1. ZrSn$_2$N$_4$ (zirconium tin nitride) in Pm, monoclinic: r²SCAN+D3(BJ)-ATM (remark: doubtful) m$_h$* (harmonic average over directions) 1.384 m_e
2. zincblende CuI: DFT (PBE) m$_h$* (harmonic average over directions) 0.411 m_e; vs measured: hole mass = 1.4 m_e (γ)
3. MgZn$_3$O$_4$ (magnesium zinc oxide) in Pmm2, orthorhombic, +1.5% biaxial strain in the (001) plane, other dimensions held: SCAN (remark: doubtful) m$_h$* (harmonic average over directions) 0.691 m_e
4. TiWO$_5$ (titanium tungsten oxide) in I4mm, tetragonal, on the lattice of SnWO5: DFT (PBE) (remark: doubtful) m$_h$* (harmonic average over directions) 1.590 m_e
5. WMoSe$_4$ (tungsten molybdenum selenide) in C2/m, monoclinic, -4.5% uniaxial strain along [010]: optB88-vdW m$_h$* (harmonic average over directions) 0.989 m_e
6. Cd$_4$S$_6$Si in Cc, monoclinic, +5.4% shear strain between [010] and [100]: DFT (PBEsol) m$_h$* (harmonic average over directions) 0.782 m_e, strain energy E$_s$ 3.848 meV atom⁻¹, shearing stress (τ) 1.011 GPa
7. GeSi$_3$ in P3, trigonal: DFT (PBEsol) m$_h$* (harmonic average over directions) 0.207 m_e
8. Al$_2$AsGa$_4$P$_5$ in Cm, monoclinic, +2% biaxial strain in the (001) plane: RPBE m$_h$* (harmonic average over directions) 0.262 m_e, strain energy E$_s$ 7.365 meV atom⁻¹, mean in-plane normal stress in the tension-positive convention 2.644 GPa
9. KAgI2 in P-3m1: SCAN m$_h$* (harmonic average over directions) 0.866 m_e
10. PbCaSn$_2$O$_6$ (lead calcium tin oxide) in P4/mmm, tetragonal: WC (remark: doubtful) m$_h$* (harmonic average over directions) 1.709 m_e
11. quartz (O$_2$Si) in P3$_2$21, trigonal, +3% uniaxial strain along [0001]: DFT (PBE) (remark: doubtful) m$_h$* (harmonic average over directions) 3.189 m_e
12. KAg$_2$NbS$_4$ (potassium silver niobium sulfide) in I$\bar{4}$2m, tetragonal: DFT (LDA) (remark: doubtful) m$_h$* (harmonic average over directions) 0.519 m_e
13. Br$_6$CsGe$_2$K in Pm, monoclinic, -3% uniaxial strain along [100], other dimensions held: DFT (PBEsol) (remark: doubtful) m$_h$* (harmonic average over directions) 1.723 m_e
14. Bi$_2$O$_3$ (bismuth oxide) in P$\bar{3}$m1, trigonal: DFT (PBE) m$_h$* (harmonic average over directions) 1.098 m_e
15. BGa$_2$P$_3$ in P3m1, trigonal: DFT (PBEsol) m$_h$* (harmonic average over directions) 0.240 m_e, G$_{Hill}$ 65.46 GPa, Hill Young's modulus E$_H$ 161.3 GPa, C11 183.3 GPa, C12 54.41 GPa
16. ZrGeO4 in P-4m2: AM05 (remark: doubtful) m$_h$* (harmonic average over directions) 1.604 m_e
17. 2H-AgAlO$_2$, +1% biaxial strain in the (0001) plane: DFT (r2SCAN) (remark: doubtful) m$_h$* (harmonic average over directions) 2.224 m_e
18. Ag$_2$GeHgS$_4$ in I$\bar{4}$, tetragonal: PBE+D3(BJ) (remark: doubtful) m$_h$* (harmonic average over directions) 1.229 m_e
19. fluorite-type BaCl$_2$, -0.75% uniaxial strain along [001]: DFT (r2SCAN) m$_h$* (harmonic average over directions) 1.241 m_e
20. Al$_3$AsPSb in Imm2, orthorhombic: PBE+D3 m$_h$* (harmonic average over directions) 0.238 m_e
21. AsS$_3$Tl$_3$ in R3m, rhombohedral: GLLB-SC m$_h$* (harmonic average over directions) 0.466 m_e
22. SnGeSeTe in Pmc21, +2% biaxial strain in the (100) plane, other dimensions held: rev-vdW-DF2 (remark: doubtful: the gap is so narrow that the bands may be inverted) m$_h$* (harmonic average over directions) 0.224 m_e
23. Rb$_4$GaNbF$_{12}$ (rubidium gallium niobium fluoride) in P$\bar{3}$m1, trigonal: DFT (PBEsol) (remark: doubtful: the result may have an error that comes from the set-up or the analysis) m$_h$* (harmonic average over directions) 6.942 m_e
24. Ge$_3$Si$_5$ in Amm2, orthorhombic: DFT (PBEsol) (remark: doubtful: the gap is so narrow that the bands may be inverted) m$_h$* (harmonic average over directions) 0.163 m_e
25. SrPb2Zr3O9 in Amm2: mBJ (remark: doubtful) m$_h$* (harmonic average over directions) 1.964 m_e
26. Sr$_2$HfTiO$_6$ (strontium hafnium titanium oxide) in Amm2, orthorhombic, +4.5% shear strain between [001] and [100]: DFT (r2SCAN) m$_h$* (harmonic average over directions) 1.348 m_e, strain energy E$_s$ 7.733 meV atom⁻¹, shearing stress (τ) 4.196 GPa
27. Ag$_2$GeS$_3$ in Cc, monoclinic: r²SCAN+rVV10 m$_h$* (harmonic average over directions) 0.376 m_e
28. Zr3GeO8 in C2/m: vdW-DF2 m$_h$* (harmonic average over directions) 2.051 m_e, G$_{Hill}$ 87.58 GPa, Hill Young's modulus E$_H$ 224.2 GPa, ν$_H$ 0.280, polycrystalline P-wave velocity 7.519 km s⁻¹
29. ZnIn2S4 in I-4: DFT (PBE) m$_h$* (harmonic average over directions) 0.460 m_e
30. Sr$_2$MgWO$_6$ (strontium magnesium tungsten oxide) in Fm$\bar{3}$m, cubic: DFT (PBE) (remark: doubtful) m$_h$* (harmonic average over directions) 1.333 m_e
31. cubic Bi$_2$O$_7$Sn$_2$: DFT (r2SCAN) m$_h$* (harmonic average over directions) 3.287 m_e
32. Ge$_5$Si$_9$ in R3m, rhombohedral, -0.75% uniaxial strain along [0001]: GFN1-xTB (tight binding) m$_h$* (harmonic average over directions) 0.219 m_e, strain energy E$_s$ 0.522 meV atom⁻¹, axial stress under uniaxial loading (tensile positive) -0.981 GPa